DFT results

| formula | symmetry | system | method | result |
|---|---|---|---|---|
| Ni3Fe | I4/mmm | (100) surface, 7.0 Å film | GGA-PBEsol | E_vac − EF 4.81 eV |
| HfTi3O8 | C222 | N substituting for O (site 1 of 3), 1 in 24 | GGA-PBEsol | substitution energy 5.07 eV |